When Ru4Al3Ge (Im-3m) is calculated with WC (remark: doubtful: it includes the strain energy of another functional's geometry), the ΔH_mix relative to RuAl (Pm-3m) and RuGe (Pm-3m) is -37.43 meV/atom.